Simulation summary

- bare GaSb(110), etch step *SbH2 + *SbH → *Sb + SbH3(g) (SbH3 forming from SbH2 and a neighbouring SbH; once the site has reacted with 3 HCl), 1.58 nm² cell: HSE06-D3(BJ)//r²SCAN+rVV10 (remark: not checked against measurements; other bonds change too; the initial surface may have a lower form) reaction energy ΔE with the products at infinite separation 2.22 eV, reaction energy (to the separated products, at the best site found) 1.29 eV, reaction energy, products adsorbed (before desorption) 1.22 eV
- freestanding (110)-oriented rutile TiO₂ (P42/mnm) film 6 cation layers thick, 2×1 cell, bare, doped with 2 Gd for Ti and 1 O vacancy per 38 Å² cell, dopants in the outermost cation layer: r²SCAN+rVV10 (remark: not checked against measurements; includes a lasting rearrangement of the host) average bond-vector change from doping in cation layer 1, counting from the doped side 1.12 Å, average bond-vector change from doping in cation layer 2, counting from the doped side 0.28 Å, average bond-vector change from doping in cation layer 3, counting from the doped side 0.10 Å, average bond-vector change from doping in cation layer 4, counting from the doped side 0.05 Å, average bond-vector change from doping in cation layer 5, counting from the doped side 0.03 Å, average bond-vector change from doping in cation layer 6, counting from the doped side 0.01 Å
- a parallel bilayer of GaS sliding from AbbA BccB to AbbA CaaC stacking, under a vertical pressure of 8 GPa, sites lettered from the bottom, anions in capitals: optB86b-vdW (remark: not checked against measurements) shear domain-wall energy per unit length in the FK model 1.567 eV/nm, tensile DW energy (FK model) 2.529 eV/nm, tensile domain wall thickness in the FK model 2.97 nm
- lone Hf ad-atom on Rh(100): transition-state theory on RPBE with r²SCAN+rVV10's prefactor (remark: the same calculation in r2SCAN+rVV10 missed its lab check on barriers; the prefactor is assumed, and may be tenfold off) adatom-surface atom exchange rate per path at 25 °C 6.5e-10 s⁻¹, adatom-surface atom exchange rate per path at 100 °C 1.3e-05 s⁻¹, adatom-surface atom exchange rate per path at 250 °C 1.1 s⁻¹, adatom-surface atom exchange rate per path at 400 °C 560 s⁻¹
- oxygen vacancy with incorporated fluorine near the interface between amorphous Hf₀.₅Zr₀.₅O₂ and the amorphous SiO₂ beneath it, 0.3 Å into the amorphous Hf0.5Zr0.5O2 from interface 1: TASK (remark: one site in one model; includes a wider rearrangement of the stack; its depth differs with its charge; the same calculation in HSE06 missed its lab check) (+1/-1) charge transition level above the VBM of amorphous Hf₀.₅Zr₀.₅O₂ 3.67 eV
- initially unpassivated cobalt (0001) surface with chlorine adsorbed to an areal density of 6.3 atoms/nm², 0.63 nm² cell: r²SCAN+rVV10 total number of ruptured back bonds in the cell 0
- a-InGaZnO₄ terminated by OH at an areal density of 6.9 nm⁻², band of the bend of OH bonded to Ga (one mode per cell) at the reacting site after the step O-Si(SiCl3)Cl2* + H2O → O-Si(SiCl3)Cl(OH)* + HCl (earlier: Si2Cl6 binds at O-H and loses Cl as HCl; SiCl3 = trichlorosilyl), 1.2 nm² cell: PBEsol (remark: not checked against measurements; one small patch, and a learned potential made the glass; another conformer than in r2SCAN+rVV10; the product may have lower forms; rough, from few k-points) infrared intensity per cell, sum of the two in-plane polarizations 96 km/mol
- interstitial H in amorphous In-W-Zn oxide (In:W:Zn = 3:1:2), 155-atom sample no. 4: r²SCAN + transition-state theory (remark: a learned potential made the glass; the activation energy is too high, to judge by measurements on In-Ga-Zn oxides) trap-limited defect diffusivity at 100 °C as log10(D in cm²/s), EF at the CBM, trapping in charge state -1 -22.2, trap-limited defect diffusivity at 200 °C as log10(D in cm²/s), EF at the CBM, trapping in charge state -1 -18.0, trap-limited defect diffusivity at 300 °C as log10(D in cm²/s), EF at the CBM, trapping in charge state -1 -15.2, trap-limited defect diffusivity at 400 °C as log10(D in cm²/s), EF at the CBM, trapping in charge state -1 -13.3
- a-In-Ga-O (cation ratio In:Ga = 1:2), Ga atom (bonded to 4 O at 1.83 to 1.88 Å) (the lower in coupling of 2 such), defect-free, quenched sample 5: r2SCAN (remark: such values missed their lab check; a learned potential made the glass) ⁷¹Ga quadrupolar coupling constant C_Q -16.2 MHz, quadrupolar asymmetry 0.78
- zinc-blende ZnSe (F4̄3m, no. 216), Hᵢ-V_Zn, charge -1, C3v symmetry, local vibrational mode: the 2nd highest of 2, a bend or wag of H across its bond to Se, 2-fold degenerate: PBEsol at r²SCAN's lattice harmonic vibrational frequency (64-site supercell, single k-point) 474 cm^-1
- corundum (alumina), Cl_O-Ca_Al, charge +1, spin 1/2, about C1 symmetry, nucleus: Al with 6 O at 1.78 to 2.22 Å, 2.22 Å from the atom with the most spin: PBEsol on HSE06 geometries (remark: the isotropic part lacks core polarization) isotropic hyperfine parameter a for ²⁷Al -13.9 MHz, ²⁷Al dipolar hyperfine coupling b (A∥ = a_iso + 2b) 0.00 MHz
- non-crystalline In₂O₃, O atom (bonded to 4 In at 2.14 to 2.32 Å), defect-free, quenched sample 7: r2SCAN (remark: such values missed their lab check; a learned potential made the glass) oxygen-17 quadrupolar coupling C_Q 2.36 MHz, quadrupolar asymmetry 0.54